First-principles data

CCSD(T)//ωB97X-D3(BJ) gives the gas-phase dissociative ionization e⁻ + Ga(OH)2 → Ga(OH) + OH⁺ + 2 e⁻ (remark: not checked against measurements) a reaction threshold energy from thermochemistry at 0 K of 15.07 eV.
RPBE at r²SCAN's lattice predicts that $\mathrm{Mg_{Si}}$–$\mathrm{Si_{N}}$ in beta-Si$_{3}$N$_{4}$ (P6$_{3}$/m, No. 176) (charge +3, C1 but nearly Cs symmetry, local vibrational mode: the 2nd highest of 2, mostly of atoms other than the defect's Si, in a phonon gap) (remark: its lab check passed, but had no case like this; may depend on the cell's size and k-points; may lie within the host's longitudinal optical band) has a harmonic vibrational frequency of 761 cm^-1.
PBEsol on rescaled r²SCAN geometries gives a freestanding 1.81-nm-thick (111)-oriented thin film of AlRu (Pm$\bar{3}$m, No. 221) (21 atomic planes thick, aluminum outermost on each side) a DOS at E$_{F}$ of 0.826 states/(eV atom).
PBEsol on r²SCAN geometries gives the model's only Al atom bonded to three O and three Ru in the amorphous Al2O3 in a stack of amorphous Al2O3 between Ru(0001) electrodes (remark: atoms' shifts narrowly missed their lab check; one small model of the interface; the stack has a lower, rebuilt form; the shift's zero is unsure by a few tenths of an eV; the frozen core made Al's shifts 12% off in test molecules) an initial-state Al 2p binding-energy shift (relative to the mean line 3 to 5.5 Å from the metal in the amorphous Al2O3) of -0.38 eV.
r²SCAN gives Nb$_{2}$C (P$\bar{3}$m1, No. 164) (remark: the lattice has imaginary phonons at 295 K in one or more functionals) an a-axis length of 3.133 angstrom and a lattice constant c of 4.983 angstrom. In experiments on it, a = 3.122, c = 4.964 Å (Mo2C type).
harmonic transition-state theory on rev-vdW-DF2 predicts that MoOI$_{3}$(ads) → MoOI$_{2}$(ads) + I(ads) on the Mo(321) surface (remark: this method missed its lab check on barriers; a pose with a barely broken bond is lower; the barrier may be too low, as DFT didn't follow the whole path) has a log10 of the forward rate constant in s⁻¹ at 200 °C of 12.1, a log10 of the forward rate constant in s⁻¹ at 300 °C of 12.1 and a log10 of the forward rate constant in s⁻¹ at 400 °C of 12.2.
r²SCAN predicts that a Zr atom (bonded to 6 O at 2.00 to 2.46 Å and 1 Cl at 2.47 Å; bonded to the added Cl; 3.4 Å into the monoclinic ZrO2(010) from the electrode's outer plane) at Cl on O's site (2.1 Å into the monoclinic ZrO2(010) from the electrode's outer plane) in a stack of monoclinic ZrO2(010) between TiN(001) electrodes with 5.5 more O per nm² (remark: one small model of the interface) has a ground-state QTAIM charge of Zr of 2.63 e and an on-site electron population difference, core-hole state minus ground state, in bands within ~1 eV of E$_{F}$ of 0.55.
transition-state theory on optB88-vdW//r²SCAN+rVV10 gives the reaction SiMe2(NMe2)2 → C6H17N2Si* + H* (by C-H scission; SiMe2(NMe2)2 = bis(dimethylamino)dimethylsilane) on clean (0001) facet of Co (0.84 nm² supercell, gas pressure 10 Pa) (remark: r2SCAN+rVV10 missed its lab check on sticking probabilities; crowded by its periodic images) an Arrhenius parameter E$_{a}$ for the rate constant from the adsorbed state at 250 °C of 0.57 eV, a decadic logarithm of the rate coefficient in s⁻¹ for reaction out of the adsorbed state at 250 °C of 6.9, a log10 of the back-reaction rate constant in s⁻¹ at 250 °C of 6.0 and a log10 of the reaction probability at 250 °C of -2.3.